First-principles data

- amorphous InGaZnO₄ (a-InGaZnO₄), In atom (bonded to 6 O; 2.93 Å from the defect) at an O vacancy holding one H (charge -1; as H on metal; the missing O was bonded to 1 In and 2 Ga; nearest metals Ga at 1.5 Å, Zn at 1.6 Å, Zn at 2.3 Å, Ga at 2.5 Å and Ga at 3.0 Å): r²SCAN (remark: not checked against measurements; a learned potential made the glass; metals trap two of the electrons, and in HSE06 such forms are almost never as stable as charge +1; without the cell's charged background, about 0.2 eV higher per unit of positive charge; with the core hole its sign may differ) initial-state In 1s core-level binding energy shift relative to the In average in the defect-free film 0.26 eV, In 1s binding energy shift without final-state effects, relative to the same atom in the absence of the defect 0.22 eV